DFT results

Calculations on hcp lutetium (pressurized to 1.5 GPa) with PET-OMAD-S (machine-learned potential) (remark: without LO-TO splitting) yield a highest Γ-point phonon frequency of 118 cm-1. Calculations on PtAg3 [Pmmm] with PBEsol (remark: without LO-TO splitting) yield a highest Γ-point phonon frequency of 186 cm-1. With PET-OMAD-S (machine-learned potential), we obtain for In2AlAs3 [P3m1] (remark: without LO-TO splitting) a highest Γ-point phonon frequency of 344 cm-1. Calculations on CdMgS2 [R3m] with PET-MAD-S 1.6 (machine-learned potential) (remark: without LO-TO splitting) yield a highest Γ-point phonon frequency of 344 cm-1. With PET-OMAD-S (machine-learned potential), we obtain for Nb2BAs [P63/mmc] (remark: without LO-TO splitting) a highest Γ-point phonon frequency of 611 cm-1. Calculations on AgAuSn [R3m] with PBEsol (remark: without LO-TO splitting) yield a highest Γ-point phonon frequency of 148 cm-1. Calculations on chalcopyrite GaAlAs2 with PBEsol (remark: without LO-TO splitting) yield a highest Γ-point phonon frequency of 358 cm-1. With PBEsol, we obtain for InAl2As3 [P3m1] (remark: without LO-TO splitting) a highest Γ-point phonon frequency of 363 cm-1.